With r²SCAN+rVV10//rev-vdW-DF2, we obtain for the reaction between adsorbed cyclo[C(C(CH2)(CH3))CHCHC(CH3)(O)CHCH] and adsorbed O that yields adsorbed cyclo[C(C(CH)(CH3))CHCHC(CH3)(O)CHCH] and OH on Ru(10-11) (remark: the same calculation in rev-vdW-DF2 missed its lab check) an activation barrier from the separately adsorbed reactants of 1.63 eV.
With rev-vdW-DF2, we obtain for the reaction acac* + CH3OH* → Hacac* + CH3O* on Ir(111) (Hacac: acetylacetone (enol), acac: acetylacetonate) (remark: this method missed its lab check; the top lies below the separated reactants or products) an activation barrier from the separately adsorbed reactants of 0.09 eV.
With RPBE//rev-vdW-DF2, we obtain for adsorbed SiF + adsorbed H → adsorbed HF + adsorbed Si over Mo(110) an activation barrier from the separately adsorbed reactants of 2.57 eV.
Calculations on the surface reaction CHCHCHCCHC* + O* ⟶ CCHCHCCHC* + OH* on the Rh(111) slab with optB88-vdW//rev-vdW-DF2 (remark: the same calculation in rev-vdW-DF2 missed its lab check) yield an activation barrier from the separately adsorbed reactants of 1.40 eV.
With rev-vdW-DF2, we obtain for the surface reaction N2H4* + O* ⟶ NH2NH* + OH* on the W(110) slab (remark: this method missed its lab check; the barrier may be too low, as DFT didn't follow the whole path) an activation barrier from the separately adsorbed reactants of 0.60 eV.
With RPBE//rev-vdW-DF2, we obtain for the reaction Nb(CH3)3Cl2* + SiCl3* → Nb(CH3)3Cl* + SiCl4* on the Si-terminated NbSi2(10-12) surface (remark: the surface itself rearranges; only an estimate, as no saddle converged) an activation barrier from the separately adsorbed reactants of 1.36 eV.
With rev-vdW-DF2, we obtain for the reaction MoH2Cp2* + H* → MoH2(Cp)* + CpH* on Si-terminated tetragonal MoSi2(112) (remark: this method missed its lab check; the path may rise further; only an estimate, as no saddle converged; further bonds break past the saddle) an activation barrier from the separately adsorbed reactants of 1.77 eV.
With optB88-vdW//rev-vdW-DF2, we obtain for the reaction AlF* + H* → Al* + HF* on Al-terminated γ-TiAl(110) (remark: the same calculation in rev-vdW-DF2 missed its lab check; the saddle has no imaginary mode on a rigid slab) an activation barrier from the separately adsorbed reactants of 2.76 eV.
With RPBE//rev-vdW-DF2, we obtain for the surface reaction Co(CH2CHCH2)* + O* ⟶ Co(CH2CHCH)* + OH* on the Co(0001) slab an activation barrier from the separately adsorbed reactants of 1.12 eV.
With optB88-vdW//rev-vdW-DF2, we obtain for the surface reaction Si3H8* + Cl* → SiH3SiH2SiH2* + HCl* on the Si-terminated (112) surface of tetragonal WSi2 (remark: the same calculation in rev-vdW-DF2 missed its lab check) an activation barrier from the separately adsorbed reactants of 1.51 eV.
With r²SCAN+rVV10//rev-vdW-DF2, we obtain for the reaction TiI4* + AlI3* → AlI4* + TiI3* on Al-terminated Al3Ti(110) (remark: the same calculation in rev-vdW-DF2 missed its lab check; may include the slab's own magnetism; the program warned about an electronic state; close to its periodic image, so may depend on the cell's size; only an estimate, as no saddle converged; further bonds break past the saddle) an activation barrier from the separately adsorbed reactants of 1.69 eV.
Calculations on the step AlI* + H* ⟶ HI* + Al* on the mixed Al/Ni-terminated NiAl(110) slab with rev-vdW-DF2 (remark: this method missed its lab check; only an estimate, as no saddle converged) yield an activation barrier from the separately adsorbed reactants of 2.19 eV.
Calculations on the bimolecular surface step from Al(CH3CH(CH2)CH3)2* + TaCl5* to Al(CH3CH(CH2)CH3)2Cl* + TaCl4* on Al3Ta(110) terminated by Al atoms with rev-vdW-DF2 (remark: this method missed its lab check; a lower minimum lies just before the saddle) yield an activation barrier from the separately adsorbed reactants of 0.11 eV.
With rev-vdW-DF2, we obtain for the elementary step MoO2NCl* + H* → MoO2N* + HCl* on β-Mo2N(001) with mixed Mo/N termination (remark: this method missed its lab check; the program warned about an electronic state; only an estimate, as no saddle converged) an activation barrier from the separately adsorbed reactants of 1.80 eV.
Calculations on the reaction NH2* + O* → NH* + OH* on Si-terminated MnP-type RhSi(011) (axes b < a < c) with rev-vdW-DF2 (remark: this method missed its lab check; the top lies below the separated reactants or products) yield an activation barrier from the separately adsorbed reactants of 0.10 eV.